AlAu6Pd [No. 139] / PET-OMat-S (machine-learned potential) (remark: without LO-TO splitting) / top optical phonon: 194 cm⁻¹
BaCl4Fr2 [No. 139], keeping the Fr2PbCl4 lattice / DFT (r2SCAN) (remark: without LO-TO splitting) / top optical phonon: 303 cm⁻¹